{"compound": "Tl3BS3", "space_group": "P21/m", "system": "Tl_i, defect formation energy minimized over growth conditions", "method": "r²SCAN with HSE06 band edges", "remark": "From another starting structure this defect rearranged the whole cell, so a lower form exists, its energies are upper limits, and its levels may be wrong", "formation energy for EF in the middle of the band gap [eV]": 1.02}
{"compound": "TiS3", "space_group": "P21/m", "system": "F on S's site, site 2e at 0.74 0.25 0.45, in the growth that favours it most", "method": "r²SCAN+rVV10 with HSE06 band edges", "remark": "further charges may be stable", "formation energy for EF in the middle of the band gap [eV]": 0.79}
{"compound": "Ag25Bi3O18", "space_group": "P-3", "system": "interstitial H, in equilibrium with the phases into which the crystal would decompose", "method": "r²SCAN with HSE06 band edges", "remark": "further charges may be stable", "formation energy for EF in the middle of the band gap [eV]": 0.10}
{"compound": "SnCdLi2S4", "space_group": "Pmn21", "system": "V_Li, defect formation energy minimized over growth conditions", "method": "r²SCAN with HSE06 band edges", "remark": "further charges may be stable", "formation energy for EF in the middle of the band gap [eV]": 0.94}